Simulation summary

According to AM05, La2NiSi (space group R3m, #160) has an energy of formation of -0.5 eV per atom.
At the DFT (r2SCAN) level, Y2LuAlO6 (space group R-3) shows an energy of formation of -3.6 eV per atom.
At the PET-OMat-S (machine-learned potential) level, Pt2PdGa (space group P4/mmm, #123) shows an energy of formation of -0.4 eV per atom.
At the hybrid DFT (HSE06) level, CoZn2 (space group P-3m1, #164) shows an energy of formation of -0.1 eV per atom.
According to vdW-DF-cx, YPdAl5 (space group P4/mmm) (remark: doubtful: it includes the strain energy of another functional's geometry) has an energy of formation of -0.5 eV per atom.
According to DFT (r2SCAN), Rh2ZnGe (space group P4/mmm) has an energy of formation of -0.5 eV per atom.
According to rev-vdW-DF2, BaIn2Te3Se (space group C2, #5) (remark: doubtful: it includes the strain energy of another functional's geometry) has an energy of formation of -0.8 eV per atom.
At the optB86b-vdW level, TiMo3B4 (space group Pmm2, #25) shows an energy of formation of -0.7 eV per atom.
At the rVV10 level, Li2H6SO3 (space group Amm2, #38) shows an energy of formation of -1.1 eV per atom.
According to r2SCAN+SOC, In2Ga2As3Sb (space group Amm2) has an energy of formation of -0.3 eV per atom.
At the DFT-PBEsol level, SrMg2Rh (space group R3m) shows an energy of formation of -0.2 eV per atom.
At the r2SCAN+SOC level, In7PSb6 (space group I-4m2, #119) shows an energy of formation of -0.2 eV per atom.
At the WC level, CuGa3Bi2Te2 (space group P-4m2) (remark: doubtful: it includes the strain energy of another functional's geometry) shows an energy of formation of 0.0 eV per atom.
At the mBEEF level, YCoSi (space group P4/nmm, #129) shows an energy of formation of -0.7 eV per atom.
According to MACE-MPA-0 (machine-learned potential), TaV3Ge2C2 (space group P3m1, #156) has an energy of formation of -0.5 eV per atom.
At the DFT (r2SCAN) level, Pt5AuIn2 (space group I4/mmm) shows an energy of formation of -0.4 eV per atom.